DFT results

hydroxylated ($\bar{1}$11) surface of monoclinic HfO$_{2}$ with 2.3 terminal OH/nm² and 2.3 bridging OH/nm², band of the bend of OH bonded to two Hf (the higher in wavenumber of 2 such; 2 modes per cell) at the reacting site before the step O-H* + MoF6 → O-MoF5* + HF, cell area 1.3 nm²; DFT (PBEsol) (remark: such values missed their lab check in r2SCAN+rVV10; other bonds also changed, which the equation doesn't show); intensity-weighted mean harmonic frequency: 1138 cm-1
adsorbate-free Ge(001)-(2x1), band of the twist of BH2 bonded to two Ge (one mode per cell) at the reacting site after the step BH3(g) → BH2* + H* (at the two atoms of one dimer (bare Ge and bare Ge)), cell area 2.6 nm²; DFT (PBEsol) (remark: other bonds also changed, which the equation doesn't show; the product may have lower forms); harmonic frequency ω: 648 cm-1
zinc blende GaP (F$\bar{4}$3m, #216), point defect $\mathrm{Be_{Ga}}$, charge -1, Td symmetry, local vibrational mode: the highest of 3, 3-fold degenerate; RPBE at r²SCAN's lattice; harmonic vibrational frequency (64-site supercell, single k-point): 525 cm-1
hydroxylated α-Al$_{2}$O$_{3}$(1$\bar{1}$02) with terminal and bridging OH densities of 4.1 and 4.1 nm⁻², gain peak (mostly the O-H stretch of hydrogen-bonded OH bonded to three Al; the highest in wavenumber of 3 such) in the infrared difference spectrum (after less before, reacting groups only, field normal to the surface, 20 cm-1 line width) of the step O-H* + SiMe3(NMe2) → O-SiMe3* + HNMe2, cell area 1.2 nm²; r²SCAN+rVV10 (remark: such values missed their lab check in r2SCAN+rVV10; the product may have lower forms); harmonic frequency ω: 2993 cm-1
OH-terminated α-cristobalite SiO$_{2}$(101) with 4.9 single Si-OH groups per nm², band of the umbrella of CH3 bonded to Hf (one mode per cell) at the reacting site after the step O-H* + HfCp2Me2 → O-Hf(C5H5)2Me* + CH4, cell area 1.6 nm²; DFT (PBEsol) (remark: such values missed their lab check in r2SCAN+rVV10; the product may have lower forms); harmonic frequency ω: 1091 cm-1
hydroxylated monoclinic ZrO2(001), with 7.5 bridging OH per nm², band of the O-H stretch of hydrogen-bonded OH bonded to two Zr (the lower in wavenumber of 2 such; one mode per cell) at the reacting site after the step O-H* + SiMe3(NMe2) → O-SiMe3* + HNMe2, 1.1 nm² cell; r²SCAN+rVV10 (remark: such values missed their lab check in r2SCAN+rVV10; the product may have lower forms); harmonic frequency ω: 3373 cm-1; harmonic band position after H → D exchange: 2456 cm-1
clean (110) surface of tungsten, band of the Mo-O stretch of O bonded to Mo and two W (mixed with the symmetric W-O stretch of O bonded to Mo and two W; one mode per cell) at the reacting site before the step MoO2Cl* → MoO2* + Cl* (earlier: MoO2Cl2 dissociates at its bond to Cl), cell area 1.1 nm²; rev-vdW-DF2 (remark: such values missed their lab check in r2SCAN+rVV10; other bonds also changed, which the equation doesn't show); harmonic frequency ω: 526 cm-1
zinc blende CdTe (F$\bar{4}$3m, #216), $\mathrm{In_{Cd}}$–$\mathrm{H_{i}}$, charge 0, C3v symmetry, local vibrational mode: the 3rd highest of 3, mostly of atoms other than the defect's H, 2-fold degenerate; RPBE at r²SCAN's lattice (remark: may lie within the host's longitudinal optical band); harmonic vibrational frequency (64-site supercell, single k-point): 167 cm-1